DFT results

Within DD-PBE0 on HSE06 geometries, the (Ga_Mg–Na_Mg) defect complex in MgO (Fm-3m, #225) (charge -1, spin 1/2, about C2v symmetry, nucleus: Mg with 6 O at 2.07 to 2.14 Å, 4.15 Å from the atom with the most spin, mean of 2 alike) (remark: this charge is never the stable one; the isotropic part lacks core polarization) is found to have an isotropic hyperfine constant a(²⁵Mg) of -6.17 MHz and a ²⁵Mg axial hyperfine parameter b (A∥ = a + 2b) of -0.32 MHz.